Simulation summary

near-surface N diffusion into the Si-terminated PtSi(011) slab (with b < a < c, N loading of 1.3 atoms/nm², from the most stable site in the first 2.37 Å beneath the surface to the most stable site 2.37–4.73 Å beneath it) was studied in BEEF-vdW + harmonic transition-state theory on rescaled rev-vdW-DF2 geometries and vibrations (remark: not checked against measurements; a whole plane shifted sideways, so it may depend on the slab's size), where its log10 of the rate constant in s⁻¹ (200 °C) equals -0.9, its log10 of the rate constant in s⁻¹ (300 °C) equals 1.5 and its log10 of the rate constant in s⁻¹ (400 °C) equals 3.3.